DFT results

bare NiSi(010), in the setting Pnma, whose b is the shortest axis, surface Ni atom (bonded to 4 Si, and to 2 C of the adsorbate; 0.2 Å above the adsorbate-free surface's top heavy atom) beside intact adsorbed acetylacetone (enol), coverage 0.89 per nm² by PBEsol ΔSCF on r2SCAN+rVV10 geometries (remark: its lab check passed, but had no case like this; the thin slab distorts; the surface is metastable, as it has a lower form; its calibration, in a metal, may not carry over) → core-level Ni 2p3/2 binding energy (from the Fermi level, calibrated to one measured line) 852.99 eV
pristine NiAl (110) facet, surface Ni atom (bonded to 6 Al and 4 Ni, and to Si and I of the adsorbate; 0.1 Å above the adsorbate-free surface's top heavy atom) beside reacted SiI4 (split into Si (on Al and Ni) and 4 × I (on Al and Ni)), coverage 1.08 per nm² by PBEsol ΔSCF on r2SCAN+rVV10 geometries (remark: its lab check passed, but had no case like this; other products may be lower) → core-level Ni 2p3/2 binding energy (from the Fermi level, calibrated to one measured line) 852.83 eV, core-level Ni 2p3/2 binding-energy shift (relative to the substrate's own line) -0.04 eV